Computed values

Crystal & Space group & System & Method & Remark & Result \\
\hline
Cs2RbLuH6 & Fm-3m & gap: HSE06, wavelength: 589, thickness: 500 & r²SCAN with independent particles and HSE06's gap & - & spread in the absorption edge across light polarizations 0.00 eV; abs. coeff. (589 nm) 0.00 per μm; maximum theoretical power conversion efficiency (PCE) of a solar absorber layer 500 nm thick 0.0 %; independent-particle electronic dielectric constant 2.92; νd 19.3 \\
Bi2Mg15Te12 & R-3 & - & r²SCAN+rVV10 & - & mass density 4.07 g/cm^3; energy relative to competing phases 110 meV atom⁻¹; cohesion energy 2.95 eV atom⁻¹ \\
MnTi2O4 spinel & - & - & r2SCAN & - & formation energy -2.82 eV atom⁻¹ \\
Ba2Sr2Sn3O10 & Cmce & - & r²SCAN+rVV10 & - & mean atomic volume 14.3 Å^3/atom \\
Ac3BC2N & Cmcm & (011) surface & r2SCAN & perhaps lowered by a distortion & E_surf 0.66 J/m² \\
LiMgAlP2 & P21/c & - & HSE06 & - & calculated electronic band gap 2.22 eV \\
ordered WTe0.5Se1.5 & P63/mmc & - & HSE06 & - & calculated electronic band gap 1.44 eV \\
(100) SnGe2O6 surface & P42/mnm & - & r2SCAN & - & E_surf 1.18 J/m² \\
(100) Mn5O8 surface & C2/m & slab: large & the study of adsorption in HSE06 (starting from r²SCAN's structures) & - & hydrogen adsorption energy calculated with the HSE06 hybrid functional 0.03 eV \\
Y3S4 & I4/mmm & - & r2SCAN & - & K0 79 GPa \\
CuTaO3 & Pnma & - & r2SCAN & - & mean atomic volume 11.2 Å^3/atom \\
K16B8O21 & P1 & - & HSE06 & - & net spin moment 0.00 μB per atom \\
VAs2 & C2/m & - & r2SCAN & - & net spin moment 0.00 μB per atom \\
(101) ZnO2 surface & Pnnm & - & r2SCAN & - & E_surf 0.74 J/m² \\
CsNaSr2Ru6As6 & P4mm & - & r²SCAN+rVV10 & - & K0 44 GPa \\
ZrMo3N6 & P63/mcm & - & r2SCAN & - & mass density 7.38 g/cm^3; energy relative to competing phases 67 meV atom⁻¹; cohesion energy 5.88 eV atom⁻¹; DOS at the Fermi level 0.38 per eV per atom \\
Ba2TiSnO6 & Fm-3m & (210) surface & r2SCAN & - & E_surf 1.22 J/m² \\
Pd15CuBeBi7 & P1 & - & r2SCAN & - & net spin moment 0.00 μB per atom \\
TiSb2 & I4/mcm & - & r²SCAN+rVV10 & - & mass density 7.53 g/cm^3; energy relative to competing phases -50 meV atom⁻¹; cohesion energy 3.95 eV atom⁻¹; DOS at the Fermi level 0.18 per eV per atom \\
Al2WO6 & P42/mnm & - & r²SCAN+U & - & modulus of elasticity in shear 146 GPa; elastic modulus 364 GPa \\
CeCdZr3N6 & Cmc21 & - & r2SCAN & - & formation energy -1.44 eV atom⁻¹ \\
SrCa2Sn3Te6 & P-3m1 & H interstitial (H(i)) & the study of a defect (r²SCAN, against HSE06's band edges) & - & E_f(defect) at EF = (EV + EC)/2 for the most favorable chemical potentials 1.41 eV \\
HfZrC & R3m & - & r2SCAN & - & mass density 9.27 g/cm^3; energy relative to competing phases 36 meV atom⁻¹; cohesion energy 7.28 eV atom⁻¹; DOS at the Fermi level 0.58 per eV per atom \\
ordered Sn0.75Ge0.25S2 & P-4 & - & r²SCAN+rVV10 & - & mean atomic volume 26.2 Å^3/atom \\
SrCaF4 & P4/mmm & (101) surface & r2SCAN & - & IP 8.16 eV \\
KHf2Ta6C4Se8 & P-3m1 & - & r2SCAN & - & mean atomic volume 21.4 Å^3/atom \\
Ac2GaN3 & C2/c & - & r²SCAN+rVV10 & - & modulus of elasticity in shear 63 GPa; elastic modulus 162 GPa \\
RbKLa2S4 & Pnma & - & r²SCAN+rVV10 & - & mean atomic volume 29.6 Å^3/atom \\
Na2Sr4(O2)5 & P21/c & - & r2SCAN & - & modulus of elasticity in shear 23 GPa; elastic modulus 61 GPa \\
alpha-Ga2O3 & R-3c & interstitial H & r²SCAN, against HSE06's band edges & - & formation energy of H_i⁺ at the VBM relative to H2 gas -1.76 eV \\
LiBaAlAs2 & Fddd & - & r2SCAN & - & mean atomic volume 23.6 Å^3/atom \\
Zr5Pb3O & P63/mcm & (10-11) surface & r2SCAN & - & E_surf 1.27 J/m² \\